At the r2SCAN level, CoZr6Hf20C27 in Fm-3m shows a formation energy of -0.96 eV per atom. According to r2SCAN, RhCoO3(11-20) in R3c (spin-paired calculation) has a WF of 5.64 eV. According to r2SCAN, RuW in Pmma has a magnetic moment of 0.00 μB per atom. According to r2SCAN, antiperovskite Mg3PN has a rigidity modulus of 86 GPa and a Young's modulus of 200 GPa. According to r²SCAN+U, VCuLi2O4 in I-42m has a rigidity modulus of 35 GPa and a Young's modulus of 93 GPa. At the r2SCAN level, Sc2CS in R-3m shows a magnetic moment of 0.00 μB per atom. At the r²SCAN+rVV10 level, Zn2OSe in P21 shows an atomic volume of 17.0 Å³/atom. At the r²SCAN+U level, Fe2Mn9Li4GeO16 in P-4m2 shows a rigidity modulus of 30 GPa and a Young's modulus of 82 GPa. According to r2SCAN, TaIn2O5 in Immm has a mass density of 6.82 g/cc, an E_hull (compound itself excluded from the hull) of 237 meV/atom, a crystal binding energy relative to isolated atoms of 5.49 eV per atom and a D(E_F) of 0.27 per eV per atom. At the r²SCAN+rVV10 level, Cu3BiO4 in P21/c shows an atomic volume of 12.6 Å³/atom. According to r²SCAN+U+rVV10, NiGeF7 in I4/m has an atomic volume of 11.4 Å³/atom. According to r2SCAN, Pd6FeTm(201) in P4/mmm has a WF of 4.47 eV. According to derived from VASP (r²SCAN) and from the RPA on formation and cohesion (on r²SCAN's orbitals), Cu4SrAs2 in R-3m has a formation energy difference (RPA − DFT) of -0.01 eV per atom. According to r2SCAN, Y4B in Cmcm has a formation energy of -0.17 eV per atom. According to r²SCAN+rVV10, C5H4(100) in I-42m has a γ_surf of 0.19 J m-2. According to r²SCAN+rVV10, GeSb2Se6 in Cm has an atomic volume of 27.2 Å³/atom. According to r²SCAN+U, Cu3SiO4 in I-42m has an atomic volume of 11.1 Å³/atom. At the r2SCAN level, CoTaSi2 in Cmce shows an atomic volume of 12.8 Å³/atom. According to r²SCAN+rVV10, MnGeSb2 in I-42d has an atomic volume of 29.4 Å³/atom. At the r2SCAN level, Mn2Co3 in R-3m shows a mass density of 7.92 g/cc, an E_hull (compound itself excluded from the hull) of 134 meV/atom, a crystal binding energy relative to isolated atoms of 4.16 eV per atom and a D(E_F) of 0.56 per eV per atom. At the r²SCAN+U+rVV10 level, FeCoHoCl7 in P-1 shows an atomic volume of 22.8 Å³/atom. According to r2SCAN, the (11-20) surface of Cs4BaI6 in R-3c has a valence band maximum below the vacuum level of 5.72 eV. At the r2SCAN level, Nb5Si2 in Cmce shows a mass density of 7.39 g/cc, an E_hull (compound itself excluded from the hull) of 56 meV/atom, a crystal binding energy relative to isolated atoms of 6.43 eV per atom and a D(E_F) of 0.50 per eV per atom. At the r²SCAN+rVV10 level, IrPtBr7 in R-3 shows a mass density of 6.47 g/cc, an E_hull (compound itself excluded from the hull) of 7 meV/atom and a crystal binding energy relative to isolated atoms of 3.02 eV per atom. According to r²SCAN+U, InO in I4/mmm has a magnetic moment of 0.00 μB per atom. At the r2SCAN level, GaSc3O4 in P-1 shows a formation energy of -3.21 eV per atom. According to r2SCAN, CsRuClO6 in C2 has an atomic volume of 19.4 Å³/atom. At the r2SCAN level, InZn3Cu3 in P3m1 shows a formation energy of -0.04 eV per atom. At the r2SCAN level, W4Na2O13 in P-1 shows an atomic volume of 12.7 Å³/atom. According to r2SCAN, ZrCo3Ge3 in Fmmm has a theoretical E_g of 0.00 eV. According to r2SCAN, GaCa in Cmcm (spin-paired calculation) has an atomic volume of 25.7 Å³/atom. At the r2SCAN level, AlTa3N6 in P21/m shows a mass density of 11.08 g/cc, an E_hull (compound itself excluded from the hull) of 258 meV/atom, a crystal binding energy relative to isolated atoms of 6.71 eV per atom and a D(E_F) of 0.05 per eV per atom.